Calculations on K3NaSn3Se8 (P4/nbm) with the study of doping limits (r2SCAN+rVV10, against HSE06's band edges) yield an E_C − E_F at the n-type doping limit of 0.32 eV, a p-type dopability limit above the valence band edge of 0.80 eV and a max(n-type doping limit below CBM, p-type doping limit above VBM) of 0.80 eV.
Calculations on Ta3TeI6Br (P3m1) with the study of doping limits (r2SCAN+rVV10, against HSE06's band edges) yield an E_C − E_F at the n-type doping limit of 0.02 eV and a p-type dopability limit above the valence band edge of -0.12 eV.
With the study of doping limits (r2SCAN+rVV10, against HSE06's band edges), we obtain for Mg2SnSiP4 (I-4) an E_C − E_F at the n-type doping limit of 0.29 eV and a p-type dopability limit above the valence band edge of 0.78 eV.
Calculations on Ag2HgSiS4 (Pmn2_1) with the study of doping limits (r2SCAN+rVV10, against HSE06's band edges) yield an E_C − E_F at the n-type doping limit of 0.62 eV and a p-type dopability limit above the valence band edge of 0.26 eV.
Calculations on Al2GeTe (I-42d) with the study of doping limits (r2SCAN, against HSE06's band edges) yield an E_C − E_F at the n-type doping limit of 0.28 eV and a p-type dopability limit above the valence band edge of 0.21 eV.
Calculations on AgInTe2 (I-42d) with the study of doping limits (r2SCAN, against HSE06's band edges) yield an E_C − E_F at the n-type doping limit of -0.012 eV and a p-type dopability limit above the valence band edge of -0.14 eV.
With the study of doping limits (r2SCAN+rVV10, against HSE06's band edges), we obtain for Ca3PtAs2 (Pnma) an E_C − E_F at the n-type doping limit of -0.43 eV, a p-type dopability limit above the valence band edge of -0.74 eV and a lower of the n-type and p-type doping limits of -0.74 eV.
Calculations on Cu2SiO3 (Cmc2_1) with the study of doping limits (r2SCAN, against HSE06's band edges) yield an E_C − E_F at the n-type doping limit of 1.658 eV and a p-type dopability limit above the valence band edge of -0.93 eV.
Calculations on CaNd2Te4 (I-42d) with the study of doping limits (r2SCAN+rVV10, against HSE06's band edges) yield an E_C − E_F at the n-type doping limit of -0.06 eV, a p-type dopability limit above the valence band edge of 0.92 eV and a lower of the n-type and p-type doping limits of -0.06 eV.
Calculations on chalcopyrite BeGeAs2 with the study of doping limits (r2SCAN, against HSE06's band edges) yield an E_C − E_F at the n-type doping limit of 0.14 eV and a p-type dopability limit above the valence band edge of -0.46 eV.
With the study of doping limits (r2SCAN, against HSE06's band edges), we obtain for orthorhombic zinc germanium nitride (Pna2_1) an E_C − E_F at the n-type doping limit of -0.02 eV, a p-type dopability limit above the valence band edge of 1.23 eV and a max(n-type doping limit below CBM, p-type doping limit above VBM) of 1.23 eV.
Calculations on ordered Cd0.25Zn0.75Te (P-43m) with the study of doping limits (r2SCAN+rVV10, against HSE06's band edges) yield an E_C − E_F at the n-type doping limit of 0.27 eV, a p-type dopability limit above the valence band edge of -0.52 eV and a lower of the n-type and p-type doping limits of -0.52 eV.